Simulation summary

formula  space group  case  functional  remark  result
a parallel bilayer of HfSe2 on GaSe with its upper layer shifted 5/12 of the cell's long diagonal from AbbA AbC stacking  -  sites lettered from the bottom, anions in capitals, strained to a common lattice, AbbA BcA is at 1/3  r²SCAN+rVV10  not checked against measurements  total energy with respect to AbbA BcA stacking 9.56 meV per unit cell; interlayer distance between facing atomic planes 3.279 Å; out-of-plane potential difference (top minus bottom, in vacuum) -50.3 mV
Si  Fd-3m  lattice Si atom given an initial recoil energy, bonded to 4 Si, 144-atom cell at 0 K, kicked along [-1 -0.48 0.9], 16° from pointing at a bonded neighbour, on a line that passes 0.7 Å from the Si atom 2.3 Å ahead  r²SCAN molecular dynamics  not checked against measurements; may be too low, as the damage wasn't relaxed; from the kinematics of one head-on collision with a free atom  minimum hydrogen ion kinetic energy to reach the recoil threshold for any stable defect 102 eV; minimum helium ion kinetic energy to reach the recoil threshold for any stable defect 31.4 eV; minimum boron ion kinetic energy to reach the recoil threshold for any stable defect 17.1 eV; minimum fluorine ion kinetic energy to reach the recoil threshold for any stable defect 14.2 eV; minimum argon ion kinetic energy to reach the recoil threshold for any stable defect 14.1 eV; minimum arsenic ion kinetic energy to reach the recoil threshold for any stable defect 17.3 eV
polar orthorhombic (Pca21) HfO2 with Al on 6.25% of the cation sites and compensating vacancies on 1.56% of the O sites  -  (111) film at 0% biaxial strain, one quasi-random Hf30Al2O63 cell, uniform polarization reversal with the polar and spacer layers swapping roles  HSE06 on r²SCAN+rVV10 geometries  another path to the same state is lower  calculated E_g (at the transition state) 5.43 eV
Ti2ReB2 (titanium rhenium boride)  P4/mbm  r2SCAN structure  DFT-PBEsol  -  average carrier speed at the Fermi level 5.67 ×10⁵ m/s
gaseous RuF4⁺  -  doublet, cation of: ruthenium tetrafluoride  PBE0-D3(BJ)//ωB97X-D3(BJ)  a ground state's spin is unsure  change in electronic energy from doublet to quartet 0.09 eV
Mn monomer at a close-packed step on Cu(100)  -  -  RPBE  the same calculation in r2SCAN+rVV10 missed its lab check on metal adatoms  adsorption energy at the step foot, relative to the free atom (negative = bound) -2.601 eV
wurtzite GaN co-doped with Zn (12.5% of cation sites) and Hf (12.5% of cation sites)  -  stress-free, one quasi-random Ga36Zn6Hf6N48 cell, single domain  DFT-r2SCAN  the same calculation in r2SCAN+rVV10 missed its lab check  piezoelectric strain coefficient d33 6.8 pm/V; piezoelectric strain coefficient d31 -2.9 pm/V; piezoelectric strain coefficient d15 -3.0 pm/V; effective piezoelectric coefficient d33,f of a clamped film along c 4.64 pm/V
metathesis reaction SiH2I2 + Al(C2H5)3 → SiHI2CH2CH3 + AlH(C2H5)2 in the gas phase  -  -  CCSD(T)//ωB97X-D3(BJ)  not checked against measurements  ΔH of reaction at 298 K -24.8 kJ/mol